Computed values

DFT (r2SCAN) run on MoH (space group Fm-3m) finished: net moment = 0.00 μB/atom
DFT (PBE) run on CrCl2 (space group Pnnm) finished: calculated least direct gap = 1.34 eV
HSEsol run on SbI3Cl6 (space group Pmmn) finished: energy of formation = -0.47 eV/atom
DFT (r2SCAN) run on Y2Fe3Ni (space group R-3m) finished: volume = 16.4 Å³/atom
DFT (r2SCAN) run on CsRbPa2Se6 (space group Amm2) finished: volume = 33.3 Å³/atom
DFT (PBE) run on ThFe2Si2 (thorium iron silicide) (space group No. 139) finished: density = 8.45 g/cm³, energy above competing phases = -86 meV/atom, cohesive energy = 5.75 eV/atom, states at Fermi level = 0.70 per eV per atom
hybrid DFT (HSE06) run on RbLiBeF4 (rubidium lithium beryllium fluoride) (space group No. 82) finished: calculated least direct gap = 9.63 eV
r2SCAN+U+rVV10 run on cubic thallium manganese chloride finished: volume = 24.8 Å³/atom